Computed values

At the PBE+D3 level, ordered Ge0.5Si0.5SSe (P1, triclinic) (P1 order with 58% unlike pairs) (remark: doubtful: it includes the strain energy of another functional's geometry) shows an energy per atom referenced to the C2-ordered phase with 67% unlike pairs of 0.828 meV/atom.